Computed values

compound & space group & case & theory & remark & result \\
\hline
layered hexagonal AlN & P63/mmc & (11-20) surface, 9.9 Å film & DFT (LDA) & doubtful: it includes the strain energy of another functional's geometry & surface formation energy 2.4 J m⁻² \\
RuNi(110) slab & P4/mmm, #123 & 10.9 Å slab & AM05 & - & work function Φ 4.7 eV \\
tetradymite-type Bi2Te2Se & - & - & r2SCAN+D3(BJ) & - & V/N 33 Å3/atom \\
Sn8PtPd(100) slab & C222, #21 & 6.4 Å slab & DFT (r2SCAN) & - & average DOS within approximately ±0.2 eV of the Fermi level 0.300 states/eV per atom \\